Simulation summary

Ca$_2$SO in No. 123 | LDA (remark: doubtful: it includes the strain energy of another functional's geometry) | mixing energy relative to CaS and CaO in the Fm$\bar{3}$m structure 297.9 meV/atom